Simulation summary

Calculations on Bi_Sb (next to 4 Ca and 8 Sb) in orthorhombic calcium diantimonide [Fddd, orthorhombic] (1 in every 16 substituted) with PBEsol yield an energy of substitution of 0.09 eV.
Calculations on Pb_Ti in NiAs-type titanium monoselenide (1 in every 18 substituted) with r²SCAN yield an energy of substitution of 3.72 eV.
Calculations on In_Mg in trigonal MgLaCuP2 [P3m1, trigonal] (1 in every 6 substituted) with PET-OMat-S (machine-learned potential) yield an energy of substitution of 1.31 eV.
Calculations on Be substituting for Cd in chalcopyrite CdSiAs2 [I-42d] (1 in 8) with PBEsol yield an energy of substitution of 0.20 eV.
With HSE06, we obtain for Te_Bi in rhombohedral double perovskite Ba2BiTaO6 (1 in every 4 substituted) an energy of substitution of 2.01 eV.
Calculations on Hf_Cu in copper molybdate-III (1 in every 4 substituted) with HSE06 (remark: not the ground state; doubtful: it includes the strain energy of another functional's geometry) yield an energy of substitution of -6.50 eV.
Calculations on Sn substituting for Si (site 3 of 3) in Y2Ir3PtSi4 [C222] (1 in 12) with r²SCAN+SOC (remark: doubtful: it includes the strain energy of another functional's geometry) yield an energy of substitution of 1.56 eV.
With MACE-MPA-0 (machine-learned potential), we obtain for Br_O in cubic Ba2SrSeO6 [Fm-3m, cubic] (1 in every 24 substituted) an energy of substitution of 2.97 eV.
With HSE06, we obtain for N_C (next to 3 Ta and 3 W) in trigonal TaWMo2C4 [P3m1, trigonal] (1 in every 16 substituted) an energy of substitution of -1.80 eV.
Calculations on Pt substituting for Pd in Mg2YPd [Cmcm] (1 in 6) with LDA (remark: doubtful: it includes the strain energy of another functional's geometry) yield an energy of substitution of -0.73 eV.
Calculations on Sn substituting for In in LaCuIn [P31m] (1 in 9) with r²SCAN+SOC (remark: doubtful: it includes the strain energy of another functional's geometry) yield an energy of substitution of -0.24 eV.
With r²SCAN+SOC, we obtain for Hf_Nb (site 2 of 3) in triclinic ZrNb5C5 [P-1, triclinic] (1 in every 15 substituted) (remark: doubtful: it includes the strain energy of another functional's geometry) an energy of substitution of -0.60 eV.
With PET-MAD-S 1.6 (machine-learned potential), we obtain for Ga_Sn in a sheet of HfMoSn2Se8 (1 in every 6 substituted) (remark: doubtful: the cell's symmetry or starting geometry may have kept it from a lower structure) an energy of substitution of 0.08 eV.
With r²SCAN+D3(BJ), we obtain for Sb_Se (site 2 of 3) in monoclinic Ba6SSe5 [C2/m, monoclinic] (1 in every 20 substituted) (remark: doubtful: it includes the strain energy of another functional's geometry) an energy of substitution of 3.51 eV.
With N12, we obtain for As_S (next to 1 Hg and 3 Zn) in trigonal Cd2HgZn3S6 [P3m1, trigonal] (1 in every 18 substituted) (remark: doubtful: it includes the strain energy of another functional's geometry) an energy of substitution of 2.08 eV.
With HSE06, we obtain for Sn substituting for Al in Zr5AlSb3 [P63/mcm] (1 in 4) an energy of substitution of 0.32 eV.
With r²SCAN+rVV10, we obtain for Ta_V in cubic ZrNbV4 [F-43m, cubic] (1 in every 16 substituted) (remark: doubtful: it includes the strain energy of another functional's geometry) an energy of substitution of 0.08 eV.
Calculations on Zr substituting for Ti (next to 6 N) in Ti5Al2CN2 [R-3m] (1 in 20) with PBEsol yield an energy of substitution of 0.47 eV.
With HSE06, we obtain for Al_Zn in tetragonal PtAu2Zn [P4mm, tetragonal] (1 in every 8 substituted) an energy of substitution of -1.02 eV.
With PET-OMat-S (machine-learned potential), we obtain for Pd_Cd in orthorhombic Cu2CdSiS4 [Pmn21, orthorhombic] (1 in every 4 substituted) an energy of substitution of 1.44 eV.
With r²SCAN, we obtain for Sb_Ge (6-fold site) in tetragonal EuCoGe3 [I4mm, tetragonal] (1 in every 15 substituted) an energy of substitution of 0.19 eV.
Calculations on Fe_Al (next to 8 Al, 2 Nb and 2 Ta) in orthorhombic TaNbMoAl9 [Fmm2, orthorhombic] (1 in every 27 substituted) with r²SCAN yield an energy of substitution of 0.30 eV.
With HSE06, we obtain for Y substituting for Ba (8-fold site) in Ba3Zn2Sn2 [C2/m] (1 in 12) (remark: doubtful: it includes the strain energy of another functional's geometry) an energy of substitution of 0.21 eV.
With SCAN+rVV10, we obtain for Ca substituting for Rb in RbKAuSb [P21/m] (1 in 8) (remark: doubtful: it includes the strain energy of another functional's geometry) an energy of substitution of 0.54 eV.
Calculations on As substituting for S (3-fold site) in stibnite Sb2S3 [Pnma] (1 in 24) with rev-vdW-DF2 (remark: doubtful: it includes the strain energy of another functional's geometry) yield an energy of substitution of 1.62 eV.
With PET-OMat-S (machine-learned potential), we obtain for Cd_Ga (site 1 of 3) in orthorhombic Mg2PdGa8 [Cmmm, orthorhombic] (1 in every 24 substituted) (remark: doubtful: it relaxed to a cell whose proportions differ from the given one's by over 8%) an energy of substitution of 0.20 eV.
Calculations on vanadium incorporated on the Al sublattice in B3 aluminum phosphide (1 in every 27 substituted) with PBEsol yield an energy of substitution of 1.71 eV.
Calculations on C_N (site 3 of 3) in trigonal HfTa5N6 [P-3m1, trigonal] (1 in every 24 substituted) with HSE06 yield an energy of substitution of 1.20 eV.
With PBEsol, we obtain for Zr_W in MoPt2-type WPt2 (1 in every 9 substituted) an energy of substitution of -1.91 eV.
Calculations on S_B in tetragonal Ta3B2 [P4/mbm, tetragonal] (1 in every 12 substituted) with LDA (remark: doubtful: it includes the strain energy of another functional's geometry) yield an energy of substitution of 0.41 eV.
Calculations on Ag_Au (6-fold site) in orthorhombic Au7InSn2Sb2 [Fmmm, orthorhombic] (1 in every 14 substituted) with rev-vdW-DF2 (remark: doubtful: it includes the strain energy of another functional's geometry) yield an energy of substitution of 0.44 eV.
With PBEsol, we obtain for Ge_Si in tetragonal PuRu2Si2 [I4/mmm, tetragonal] (1 in every 10 substituted) an energy of substitution of 0.61 eV.